DFT results

When 1T-NbS2 is calculated with r²SCAN, the plasma frequency anisotropy ωp,mid/ωp,max along the principal axes is 1, the solar-weighted absorptance of a planar surface is 55 %, the daylight transmittance at a film thickness of 10 nm is 61 %, the −Re(ε)/Im(ε) at a wavelength of 633 nm is 0.19, the reflectance (633 nm) is 46 % and the difference in reflectivity between polarization directions at a wavelength of 633 nm is 34 points.

When Ta2As (space group Pnnm) is calculated with r2SCAN+rVV10, the plasma frequency anisotropy ωp,mid/ωp,max along the principal axes is 0.94, the solar-weighted absorptance of a planar surface is 42 %, the daylight transmittance at a film thickness of 10 nm is 23 %, the −Re(ε)/Im(ε) at a wavelength of 633 nm is 0.00, the reflectance (633 nm) is 54 % and the difference in reflectivity between polarization directions at a wavelength of 633 nm is 7 points.

We ran r²SCAN on Ca7Bi3O2 (space group Cmmm) and found that its plasma frequency anisotropy ωp,mid/ωp,max along the principal axes is 0.86, its solar-weighted absorptance of a planar surface is 68 %, its daylight transmittance at a film thickness of 10 nm is 48 %, its −Re(ε)/Im(ε) at a wavelength of 633 nm is 0.00, its reflectance (633 nm) is 30 % and its difference in reflectivity between polarization directions at a wavelength of 633 nm is 8 points.

We ran r²SCAN on Cu3Ga (space group Pm-3m) and found that its plasma frequency anisotropy ωp,mid/ωp,max along the principal axes is 1, its solar-weighted absorptance of a planar surface is 21 %, its daylight transmittance at a film thickness of 10 nm is 29 %, its −Re(ε)/Im(ε) at a wavelength of 633 nm is 0.74, its reflectance (633 nm) is 65 % and its difference in reflectivity between polarization directions at a wavelength of 633 nm is 0 points.

We ran r²SCAN on Zr13Tc2 (space group I4/m) and found that its plasma frequency anisotropy ωp,mid/ωp,max along the principal axes is 1, its solar-weighted absorptance of a planar surface is 39 %, its daylight transmittance at a film thickness of 10 nm is 21 %, its −Re(ε)/Im(ε) at a wavelength of 633 nm is 0.00, its reflectance (633 nm) is 54 % and its difference in reflectivity between polarization directions at a wavelength of 633 nm is 2 points.

We ran r²SCAN on LiTiO2 (space group Pmmn) and found that its plasma frequency anisotropy ωp,mid/ωp,max along the principal axes is 0.39, its solar-weighted absorptance of a planar surface is 57 %, its daylight transmittance at a film thickness of 10 nm is 85 %, its −Re(ε)/Im(ε) at a wavelength of 633 nm is 0.60, its reflectance (633 nm) is 61 % and its average interband ε2 from 800 to 2500 nm is 15.5.

We ran r²SCAN on Ti5O4N3 (space group C2/m) and found that its plasma frequency anisotropy ωp,mid/ωp,max along the principal axes is 0.64, its solar-weighted absorptance of a planar surface is 54 %, its daylight transmittance at a film thickness of 200 nm is 2 %, its −Re(ε)/Im(ε) at a wavelength of 555 nm is 0.00, its reflectance (555 nm) is 17 % and its difference in reflectivity between polarization directions at a wavelength of 555 nm is 24 points.

We ran r2SCAN+rVV10 on ThOBr (space group P4/nmm) and found that its plasma frequency anisotropy ωp,mid/ωp,max along the principal axes is 1, its solar-weighted absorptance of a planar surface is 71 %, its daylight transmittance at a film thickness of 10 nm is 73 %, its −Re(ε)/Im(ε) at a wavelength of 633 nm is 0.00, its reflectance (633 nm) is 17 % and its difference in reflectivity between polarization directions at a wavelength of 633 nm is 8 points.

When Zr3C2Cl2 (space group P3m1) is calculated with r²SCAN, the plasma frequency anisotropy ωp,mid/ωp,max along the principal axes is 1, the solar-weighted absorptance of a planar surface is 57 %, the daylight transmittance at a film thickness of 200 nm is 0.00 %, the −Re(ε)/Im(ε) at a wavelength of 555 nm is 0.00, the reflectance (555 nm) is 24 % and the difference in reflectivity between polarization directions at a wavelength of 555 nm is 20 points.

When LuSnSe (space group P4/nmm) is calculated with r²SCAN, the plasma frequency anisotropy ωp,mid/ωp,max along the principal axes is 1, the solar-weighted absorptance of a planar surface is 50 %, the daylight transmittance at a film thickness of 10 nm is 59 %, the −Re(ε)/Im(ε) at a wavelength of 633 nm is 0.00, the reflectance (633 nm) is 51 % and the difference in reflectivity between polarization directions at a wavelength of 633 nm is 25 points.

When Na3Zr4Se7 (space group C2/m) is calculated with r²SCAN, the plasma frequency anisotropy ωp,mid/ωp,max along the principal axes is 0.46, the solar-weighted absorptance of a planar surface is 60 %, the daylight transmittance at a film thickness of 200 nm is 0.00 %, the −Re(ε)/Im(ε) at a wavelength of 555 nm is 0.00, the reflectance (555 nm) is 33 % and the difference in reflectivity between polarization directions at a wavelength of 555 nm is 7 points.

We ran r2SCAN+rVV10 on BiSb2Te3 (space group P-3m1) (remark: only rough, in a semimetal) and found that its plasma frequency anisotropy ωp,mid/ωp,max along the principal axes is 1.